Computed values

r2SCAN meta-GGA gives Rb2SrZn2SeS3 (space group Cm) a formation energy per atom of -1.4 eV atom⁻¹.